First-principles data

compound  system  method  remark  result
A-type lanthanum(III) oxide  Hf(La)–O(i) complex, charge 0, spin 1/2, about Cs symmetry, nucleus: O with 1 Hf at 2.02 Å, 1 O at 2.13 Å and 2 La at 2.47 Å, part of the defect, 2.13 Å from the atom with the most spin  DD-PBE0 on HSE06 geometries  this charge is never the stable one  isotropic ¹⁷O hyperfine coupling a -74.9 MHz; axial ¹⁷O hyperfine coupling b (A∥ = a + 2b) -73.3 MHz; quadrupole coupling eQVzz/h of ¹⁷O -7.95 MHz; net spin on the atom (in its Voronoi cell) 0.464 electrons
CH3 adsorbed on Ir(111) precovered with 2.9 CH2CHCH2 per nm²  1.03 nm² cell  r²SCAN+rVV10//rev-vdW-DF2  the same calculation in rev-vdW-DF2 missed its lab check on clean surfaces  adsorption energy (negative if bound) -2.01 eV; change in adsorption energy from the clean surface (positive if weaker) 0.15 eV
the first transition state in the aqueous cleavage of the Si-Si bond of Si(OH)3-SiH2CH3 (a cluster model of carbon-doped silicon) by F⁻  3 further explicit waters, etchant at 1 mol/L, associative path; at this point: Si-F forms  B3LYP-D4/C-PCM  -  Si-Si distance (bond to the leaving group) 2.337 Å; magnitude of the imaginary frequency 111 cm-1; Si-F distance (forming bond) 2.129 Å; angle between the forming bond and the bond to the leaving group 80 degrees
6-cation-layer unsupported (101) slab of anatase TiO2 (space group I41/amd)  p(2×1), clean surfaces, 1 Zr on Ti sites per 39 Å², dopants in the top cation layer  one-shot HSE06 on r²SCAN+rVV10 orbitals and geometries  not checked against measurements; one-shot gaps come out too wide in this compound; the k-mesh can miss a band edge  electron affinity (face near the dopants) 4.40 eV; electron affinity (far face) 4.25 eV; calculated band gap (counting any surface states) 4.13 eV